MgZnGe2As4 (I-4)
functional: r2SCAN meta-GGA
me*: 0.07 mₑ

KCd2InTeSe3 (Cm)
functional: r2SCAN+D3(BJ)-ATM
me*: 0.15 mₑ

CuAl2AsSe2 (I-4m2, tetragonal)
functional: r2SCAN meta-GGA
me*: 0.21 mₑ

Mg3HfZr2N6 (C2/m, monoclinic)
functional: DFT (PBEsol)
remark: doubtful
me*: 0.34 mₑ

cobalt metaphosphate (P-31m, trigonal)
functional: r2SCAN+rVV10
remark: not the ground state
me*: 4.37 mₑ

MgZn2Se3 (P31m)
functional: r2SCAN meta-GGA
me*: 0.15 mₑ

K6H4IBr (C2/m, monoclinic)
functional: HSE06 hybrid DFT
remark: doubtful
me*: 0.58 mₑ

ordered Sn0.5Ge0.25Si0.25O2 (Cmmm, orthorhombic)
functional: TASK
me*: 0.29 mₑ

Na2Mg2SbAs (P4/nmm), 2 + 2 superlattice
functional: DFT (PBEsol)
me*: 0.12 mₑ

Zn8S3SeTe4 (P3m1)
functional: DFT (PBEsol)
remark: doubtful: the gap is so narrow that the bands may be inverted
me*: 0.11 mₑ

Ba4AsTe2I (I4/mmm, tetragonal)
functional: TPSS
me*: 0.35 mₑ

ordered PbS0.2Te0.8 (R3m, rhombohedral)
functional: vdW-DF-cx
me*: 0.35 mₑ

ordered Ge0.1Si0.9 (I-4, tetragonal)
functional: MS1
remark: doubtful
me*: 0.27 mₑ

Cd4S2SeTe (I-42m)
functional: rSCAN
me*: 0.11 mₑ

PbBiO2F (P21/m, monoclinic)
functional: PBEsol+D3
me*: 0.56 mₑ

Sc3AlO6 (R-3, rhombohedral)
functional: DFT (PBEsol)
me*: 3.02 mₑ

Mg3InGaO6 (R3m, rhombohedral)
functional: r2SCAN meta-GGA
me*: 0.32 mₑ

Cu2ZnI4 (P-42m)
functional: GFN1-xTB (tight binding)
me*: 0.25 mₑ

SrCaMgPAs (Cmc21, orthorhombic)
functional: DFT (PBEsol)
me*: 0.32 mₑ

Cd4PbS5 (R3m, rhombohedral)
functional: WC
me*: 0.23 mₑ

VRhGe (F-43m)
functional: DFT-LDA
remark: doubtful: the gap is so narrow that the bands may be inverted
me*: 0.30 mₑ

BaSiSe3 (C2/m, monoclinic)
functional: MS-PBEl
me*: 0.75 mₑ

YVSe4 (I41/amd, tetragonal)
functional: MS2
me*: 0.62 mₑ

MgGaAlSeS2Te (P1, triclinic)
functional: DFT (PBEsol)
me*: 0.26 mₑ

Ba4H4IBr3 (I4mm)
functional: SCAN
me*: 0.52 mₑ

KRhSe2 (P-3m1, trigonal)
functional: DFT (PBEsol)
me*: 0.33 mₑ

ordered Rb0.5K0.5LiSe (P4mm, tetragonal)
functional: DFT (PBEsol)
me*: 0.26 mₑ

La2ZnPdO6 (R-3, rhombohedral)
functional: r2SCAN+rVV10
me*: 1.42 mₑ

PbSnSeS (Pmm2, orthorhombic)
functional: vdW-DF2
remark: doubtful: the gap is so narrow that the bands may be inverted
me*: 0.14 mₑ

magnesium metasilicate (Pmma, orthorhombic)
functional: PBEsol+D3(BJ)
me*: 0.40 mₑ

K2Li2TiS4 (C222)
functional: r2SCAN meta-GGA
remark: doubtful
me*: 1.86 mₑ

HfTh2O3I6 (Cm, monoclinic)
functional: BEEF-vdW
me*: 0.74 mₑ